Compound & Case & Theory & Remark & Shortest Si_ads–Cu_surf bond distance [Å] \\
\hline
SiH$_4$ on clean Cu(110) & associative (non-dissociative) adsorption at 0.93 nm⁻² & RPBE & at best metastable, as a reacted form is lower in r2SCAN+rVV10 & 2.41 \\